Calculations on CH₃NH/MoSi₂(110) (tetragonal phase, Mo/Si-terminated) with rev-vdW-DF2 yield a net adsorbate charge (Bader partitioning of the electron density) of -0.69 e, a Δφ on adsorption at 1.25 nm² per adsorbate of -0.38 eV and an upper end of the adsorbate's harmonic vibrational spectrum of 3297 cm-1.

With DFT (r2SCAN), we obtain for an O atom (bonded to 3 Ga; 3.51 Å from the defect) at interstitial H (charge +1; as a hydroxyl; nearest metals Ga at 2.4 Å, Ga at 2.5 Å, Ga at 2.7 Å, Ga at 2.7 Å and In at 3.5 Å) in amorphous In-Ga oxide (In:Ga = 1:5) (remark: not checked against measurements; a learned potential made the glass; includes a lasting rearrangement of the glass; without the cell's charged background, about 0.2 eV higher per unit of positive charge; with the core hole its sign may differ) an initial-state contribution to the O 1s binding energy shift from the average over O atoms in the defect-free film of 0.25 eV and an initial-state ΔBE(O 1s) vs. the same atom without the defect of -0.30 eV.

With LAK on r²SCAN geometries, we obtain for an O atom (bonded to 3 In and 1 Zn; 3.59 Å from the defect) at an O vacancy (charge +2; the missing O was bonded to 1 Ga and 3 Zn; nearest metals Zn at 2.4 Å, Zn at 2.5 Å, Zn at 2.6 Å, Ga at 2.7 Å and In at 3.1 Å) in amorphous 3:2:1 indium-gallium-zinc oxide (remark: such values missed their lab check; a learned potential made the glass) a C_Q (e²qQ/h) of ¹⁷O of 1.91 MHz.

With HSE06-D3(BJ)//r²SCAN+rVV10, we obtain for the reaction Zr(CH3COO)2* + 2 F* → Zr vacancy + ZrF2(CH3COO)2(g) at a top Zr atom (originally bonded to 6 F) on β-ZrF4(100) (1.54 nm² cell) (remark: not checked against measurements) an energy change on desorption of the etch product of 4.39 eV.

Calculations on vacant O site in amorphous In–W oxide (In:W = 5:1) (averaged over sites) with DFT (r2SCAN) (remark: a learned potential made the glass; not checked against measurements; the RPA puts such levels lower in energy; single trapped electrons weren't searched, and may be lower in hybrids; leaves out sites that trap nothing; at some sites another trap is over 1 eV lower) yield a (+2/0) defect level below the bottom of the conduction band of -0.22 eV, an Ec − E(+2/0), both charge states taken after any downhill hop of -0.37 eV and an ε(+2/0) referenced downward from E_CBM, both charge states constrained to one site of 0.06 eV.

Calculations on water attack on the Si-H bond of the SiH(GeH₃)₂-H cluster (model for SiGe), aided by NH₃, in aqueous solution (1 M etchant, 3 more waters treated explicitly, associative channel) with LC-ωPBE-D3(BJ)/SMD//B3LYP-D4 (remark: this method missed its lab check) yield a free energy of the pre-reaction complex with respect to the isolated reactants at 25 °C of 27.0 kJ mol⁻¹, a Gibbs free energy of the first transition state (Si-O bond formation and H transfer) relative to the separated reactants at 25 °C of 78.8 kJ mol⁻¹, a free energy of intermediate 1 (adduct) at 25 °C with respect to the separated reactants of 70.5 kJ mol⁻¹, a ΔG of the second intermediate vs. separated reactants (bond broken, new group bound to the center, 25 °C) of 101.4 kJ mol⁻¹ and a free energy of the product complex with respect to the isolated reactants at 25 °C of -30.1 kJ mol⁻¹.

With PBEsol at r²SCAN's lattice, we obtain for a complex of interstitial nitrogen and a substitutional scandium impurity at the aluminum site in aluminum nitride (charge -3, Cs symmetry, local vibrational mode: the 3rd highest of 3, mostly of atoms other than the defect's N) a harmonic vibrational frequency (72-site supercell, single k-point) of 1012 cm-1.

Calculations on a complex of a substitutional silicon impurity at the gallium site and a substitutional silicon impurity at the gallium site in gallium(III) phosphide (charge +1, spin 1/2, about C2v symmetry, nucleus: Ga with 4 P at 2.36 to 2.37 Å, 6.69 Å from the atom with the most spin, mean of 2 alike) with DD-PBE0 on HSE06 geometries yield a Voronoi atomic spin population ρ of 0.001 electrons.

With DD-PBE0 on HSE06 geometries, we obtain for a complex of a substitutional hafnium impurity at the silicon site and a substitutional carbon impurity at the silicon site in β-silicon nitride (charge -1, spin 1/2, about Cs symmetry, nucleus: N with 1 C at 1.46 Å and 2 Si at 1.74 to 1.78 Å, 1.46 Å from the atom with the most spin, mean of 2 alike) (remark: the sign means little, as η is near 1) a ¹⁴N nuclear quadrupole coupling constant of -3.35 MHz.

Calculations on an N atom (bonded to O and Co, and to 2 Cu of the surface) of intact adsorbed Co(CO)3(NO) on bare Cu(111) (coverage 1.14 per nm²) with PBEsol ΔSCF on r²SCAN+rVV10 geometries (remark: its lab check passed, but had no case like this) yield a N 1s binding energy (referenced to the Fermi level, calibrated to one measured line) of 398.74 eV.

Calculations on an O atom (bonded to 1 In and 3 Zn; 2.77 Å from the defect) at an O vacancy holding two H (charge +2; as one H on metal and a hydroxyl; the missing O was bonded to 4 Zn; nearest metals Zn at 1.9 Å, Zn at 1.9 Å, Zn at 2.1 Å, Zn at 3.2 Å and Zn at 3.4 Å) in amorphous InZnO_x (In/Zn = 1/3) with DFT (r2SCAN) (remark: such values missed their lab check; a learned potential made the glass) yield a C_Q (e²qQ/h) of ¹⁷O of -2.07 MHz and a η (EFG) of 0.62.

With r²SCAN+rVV10, we obtain for a single nickel adatom at the B-type step edge, with its triangular microfacet, on gold (111) (remark: this method missed its lab check on metal adatoms; probably depends on the cell's size; one such structure, met by chance) an E_ads relative to the isolated atom, incorporated or surface-restructured configuration of -3.780 eV.